DFT results

Within transition-state theory on rev-vdW-DF2//r2SCAN+rVV10, the etch step (*Ge)GeH2(OH) + H2O(g) → *GeH + GeH2(OH)2(g) (H2O breaking the last Ge-Ge back bond) on Ge(111), with one H on each top Ge atom (1.25 nm² cell) (remark: r2SCAN+rVV10 missed its lab check on barriers) is found to have a log10 of the rate of crossing the barrier in s⁻¹ (from the gas at 1 Torr, per free site, 25 °C) of -17.2, a log10 of the rate of crossing the barrier in s⁻¹ (from the gas at 1 Torr, per free site, 250 °C) of -8.8, a log10 of the rate of crossing the barrier in s⁻¹ (from the gas at 1 Torr, per free site, 600 °C) of -4.3, a log10 of the rate constant of crossing the barrier in s⁻¹ (from the adsorbed state, 25 °C) of -12.3, a log10 of the rate constant of crossing the barrier in s⁻¹ (from the adsorbed state, 250 °C) of -2.2 and a log10 of the rate constant of crossing the barrier in s⁻¹ (from the adsorbed state, 600 °C) of 3.1. Within DFT-LDA, the wurtzite polymorph of AlN with As substituting for 2.08 of every 100 anions (stress-free, Al48N47As cell) (remark: the same calculation in r2SCAN+rVV10 missed its lab check) is found to have an optical permittivity perpendicular to c of 4.59 and an optical permittivity along c of 4.84. Within PBEsol on r2SCAN+rVV10 geometries, an unsupported (-111) nanosheet comprising 6 cationic layers of m-Hf₀.₅Zr₀.₅O₂ (P21/c) (Hf and Zr in alternate planes, bare, doped with 1 Ba for Hf and 1 O vacancy per 44 Å² cell, dopants in the outermost cation layer) (remark: the same calculation in r2SCAN+rVV10 missed its lab check) is found to have a segregation energy from the film's middle (negative if favorable) of -2.864 eV per Ba. Within harmonic transition-state theory on RPBE//rev-vdW-DF2, the reaction Rh(cyclo[CH2CHCHCHCHCH])(MeCp)* → Rh(MeCp)* + cyclo[CH2CHCHCHCHCH]* on Rh(100) (remark: a ligand is bound by another atom than usual; an adsorbate's ring lies on the surface, and has nearly left its metal; the barrier may be too low, as DFT didn't follow the whole path) is found to have a log10 of the backward rate constant in s⁻¹ (300 °C, per site at unit coverages) of 4.8. Within TASK on r2SCAN geometries, P-doped ZnO (P63mc, 2.78% of Zn sites substituted, 1.2×10²¹ cm⁻³) (periodic array of neutral dopants, at the undoped r2SCAN lattice, site symmetry m, no spin-orbit coupling) (remark: not checked against measurements; another form is close in energy, and other methods may prefer it) is found to have a shift on doping of the lowest level into which the valence band edge splits of -0.032 eV, a spectral weight of the lowest level into which the valence band edge splits of 35 %, a shift on doping of the second-lowest level into which the valence band edge splits of 0.069 eV and a spectral weight of the second-lowest level into which the valence band edge splits of 32 %. Within PBEsol on r2SCAN geometries, one impact of a neutral 50 eV Ar atom on O/Mo(110) (2×1), θ = 0.5 ML, threefold-hollow adsorption (incident along the normal, aimed at a point 0.1 Å from the highest atom, which is O, on a line that passes 0.10 Å from O 1.1 Å above the top and 1.65 Å from Mo at the top, slab at 0 K, at the moment of the greatest force on the projectile) (remark: not checked against measurements; one trajectory, not a mean) is found to have a potential energy (relative to the slab at rest and the projectile far away) of 18.93 eV. the reaction Hf(cyclo[CCHCHCHCH])(NH)* → Hf(NH)* + cyclo[CCHCHCHCH]* on Hf/N-terminated HfN(100) was studied in optB88-vdW//rev-vdW-DF2 (remark: this method puts whole depositions too far uphill), where its reaction energy (each species adsorbed separately) equals 1.34 eV. Within HSE06 (partly with r2SCAN force constants) + T-matrix and Boltzmann transport, Fᵢ in 4H-SiC (4H polytype, charge +1, no free-carrier scattering, averaged over directions) (remark: the same calculation in r2SCAN missed its lab check on dopants that give free carriers; the defect's scattering is probably a little low; rough, as an atom is too loosely held to be harmonic) is found to have a lattice thermal conductivity at 300 K (1e17 defects/cm³) of 471 W/(m K), a lattice thermal conductivity at 300 K (1e18 defects/cm³) of 464 W/(m K), a lattice thermal conductivity at 300 K (1e19 defects/cm³) of 415 W/(m K), a lattice thermal conductivity at 300 K (1e20 defects/cm³) of 267 W/(m K) and a lattice thermal conductivity at 300 K (1e21 defects/cm³) of 114 W/(m K). Within LC-ωPBE, a silicon dangling bond back-bonded to three carbon atoms near the interface of SiO₂ with the (1-100) face of 4H-SiC (0.2 Å into the 4H-SiC from interface 1, total charge 0, reaction: Si• + HF → Si-F + H) (remark: one path at one site in one model; the released atom ends up bonded, not free; a higher saddle may be missing; the products have a lower arrangement; not checked against measurements) is found to have a reverse barrier of 0.82 eV. a missing oxygen atom near the interface of o-Hf₀.₅Zr₀.₅O₂(100) on a-Al₂O₃ (5.9 Å into the orthorhombic Hf0.5Zr0.5O2 from interface 1, total charge 0, reaction: among the atoms of the O vacancy + H2, a step that breaks Zr-H and Hf-H and forms Hf-H) was studied in HISS (remark: one path at one site in one model; a more direct path may be much lower; a doubtful saddle; no saddle lies above both ends; not checked against measurements), where its reverse barrier equals 0.89 eV. The reaction Si-O-H* + SiH(NMe2)3 → Si-O-SiH(NMe2)2* + HNMe2 (next cycle's ligand exchange; following O-H* + SiCl4 → O-SiCl3* + HCl and then O-SiCl3* + H2O → O-SiCl2(OH)* + HCl and then O-SiCl2(OH)* + H2O → O-SiCl(OH)2* + HCl and then O-SiCl(OH)2* + H2O → O-Si(OH)3* + HCl; the grafted Si is bonded to one O of the surface) on low-cristobalite SiO₂(101) carrying 4.9 single (Q³) SiOH groups per 100 Å² (1.63 nm² cell) was studied in HSE06-D3(BJ)//r2SCAN+rVV10 (remark: r2SCAN+rVV10 missed its lab check on barriers), where its activation barrier (from the adsorbed state) equals 0.75 eV, its transition-state energy (relative to the separated reactants) equals -0.41 eV, its reverse barrier (from the adsorbed products) equals 0.89 eV and its overall barrier (largest rise from any state to a later one, desorption included) equals 0.75 eV. An ordered monolayer of the phosphonic acid C11H25O3P (R-PO(OH)2 → RPO3H* + ½ H2, R = undecyl) on Ni(111) (clean surface) (4.81 molecules per nm², 1 per cell) was studied in rev-vdW-DF2, where its number of gauche bonds in the tails equals 0 per cell, its mean number of bonds to the surface equals 2 per molecule and its mean bond length from the molecule's O to the surface's Ni equals 1.97 Å.